Simulation summary

molybdenum complex Mo(cyclo-CCHCHCHCH)(CO)2(NO) adsorbed on the (110) face of Mo | rev-vdW-DF2 (remark: a ligand is bound by another atom than usual; some starts fell apart, so it may be short-lived) | max. Mo-O bond length (adsorbate): 2.21 Å | max. C-O bond length (adsorbate): 1.33 Å | r(N–O) within the adsorbate: 1.43 Å
Si-terminated MoSi2(10-11) slab (hexagonal bulk structure) with MoO2Br2 adsorbed | rev-vdW-DF2 | max. Mo-O bond length (adsorbate): 1.96 Å